Simulation summary

tetragonal intermetallic MnPd4Au4 [I4/mmm] by r²SCAN -> net magnetization 0.39 T, spin polarization at EF -11 %
orthorhombic intermetallic Ca11Au4In9 [Cmmm] by r²SCAN -> Ca-3d N(EF) per eV per Ca atom 0.37, Au-5d N(EF) per eV per Au atom 0.038, In-5s N(EF) per eV per In atom 0.033, In-5p N(EF) per eV per In atom 0.47
Ag5Si2S7 [Cc] by r²SCAN -> elastic stiffness C44 10.4 GPa, elastic stiffness C55 12.3 GPa, elastic stiffness C66 6.3 GPa, elastic stiffness C15 8.1 GPa, elastic stiffness C25 4.2 GPa, elastic stiffness C35 8.3 GPa
orthorhombic intermetallic Ba4NiZn3 [Pmm2] by r²SCAN -> ρλ along the worst axis 44.1 ×10⁻¹⁶ Ω m²